Simulation summary

| formula | space group | method | remark | result |
|---|---|---|---|---|
| Ga12Sn3Sb6TeS2 | Fmm2 | MACE-MPA-0+D3(BJ) (machine-learned potential) | - | shear modulus (Hill average) 19.39 GPa; Young's modulus (Hill average) 51.61 GPa; highest zone-centre vibration of the computed cell 234.4 cm⁻¹; energy of mixing from Ga4SnSb2Te and Ga4SnSb2S in the Fmm2 structure -6.338 meV/atom; Poisson's ratio (Hill average) 0.331; longitudinal speed of sound in a polycrystal 3.793 km/s |
| TlAlSe2 | I4/mcm | PBEsol+D3 | - | shear modulus (Hill average) 19.62 GPa; Young's modulus (Hill average) 50.03 GPa; elastic constant C11 56.45 GPa; elastic constant C12 22.41 GPa; elastic constant C13 20.87 GPa; elastic constant C33 102.6 GPa |
| Cu2 Ti3 W1 | P4/mmm | EAM (force field) | doubtful: it relaxed to a cell whose proportions differ from the given one's by over 8% | shear modulus (Hill average) 56.87 GPa; Young's modulus (Hill average) 150.4 GPa; elastic constant C11 187.7 GPa; elastic constant C12 120.7 GPa; elastic constant C13 121.8 GPa; elastic constant C33 168.3 GPa |
| Co3 Fe1 Ni3 | R3m | MEAM (force field) | - | shear modulus (Hill average) 86.03 GPa; Young's modulus (Hill average) 227.5 GPa; elastic constant C11 337.2 GPa; elastic constant C12 147.7 GPa; elastic constant C13 147.4 GPa; elastic constant C33 358.9 GPa |
| Al4 As4 Ga1 Sb1 | I-4m2 | PET-MAD-S 1.6+D3(BJ) (machine-learned potential) | - | shear modulus (Hill average) 37.12 GPa; Young's modulus (Hill average) 93.54 GPa; elastic constant C11 120.0 GPa; elastic constant C12 25.99 GPa; elastic constant C13 48.64 GPa; elastic constant C33 98.14 GPa |
| Cu2 Ni2 Rh1 Ta1 | Imm2 | MACE-MPA-0 (machine-learned potential) | - | shear modulus (Hill average) 91.00 GPa; Young's modulus (Hill average) 238.5 GPa; highest zone-centre vibration of the computed cell 363.8 cm⁻¹; energy of mixing from TaRhNi4 and TaRhCu4 in the F-43m structure 8.595 meV/atom; Poisson's ratio (Hill average) 0.310; longitudinal speed of sound in a polycrystal 5.336 km/s |
| I5 K3 Na2 | Immm | PET-OMAD-S (machine-learned potential) | - | shear modulus (Hill average) 6.16 GPa; Young's modulus (Hill average) 15.96 GPa; Poisson's ratio (Hill average) 0.296; longitudinal speed of sound in a polycrystal 2.499 km/s; transverse speed of sound in a polycrystal 1.344 km/s; elastic Debye temperature 131.9 K |
| Al1 Co1 Pt1 Ti1 | I-4m2 | DFT (PBEsol) | - | shear modulus (Hill average) 79.18 GPa; Young's modulus (Hill average) 210.6 GPa; elastic constant C11 257.3 GPa; elastic constant C12 181.9 GPa; elastic constant C13 169.1 GPa; elastic constant C33 303.9 GPa |
| F3 Hg1 Na1 | R3c | DFT (PBEsol) | - | shear modulus (Hill average) 14.14 GPa; Young's modulus (Hill average) 38.34 GPa; elastic constant C11 73.31 GPa; elastic constant C12 45.35 GPa; elastic constant C13 34.12 GPa; elastic constant C33 45.15 GPa |
| TaNbAu4 | Cmmm | PET-OMat-S (machine-learned potential) | - | shear modulus (Hill average) 64.66 GPa; Young's modulus (Hill average) 173.4 GPa; energy of mixing from NbAu2 and TaAu2 in the P6/mmm structure 0.529 meV/atom; Poisson's ratio (Hill average) 0.341; longitudinal speed of sound in a polycrystal 3.989 km/s; transverse speed of sound in a polycrystal 1.961 km/s |
| Ag1 O2 Rb1 | Pmmm | SevenNet-l3i5 (machine-learned potential) | - | shear modulus (Hill average) 17.06 GPa; Young's modulus (Hill average) 44.72 GPa; Poisson's ratio (Hill average) 0.311; longitudinal speed of sound in a polycrystal 3.529 km/s; transverse speed of sound in a polycrystal 1.849 km/s; elastic Debye temperature 231.8 K |
| Cs1 La1 Te2 | R3m | DFT (PBEsol) | - | shear modulus (Hill average) 13.19 GPa; Young's modulus (Hill average) 33.84 GPa; elastic constant C11 41.86 GPa; elastic constant C12 17.56 GPa; elastic constant C13 17.06 GPa |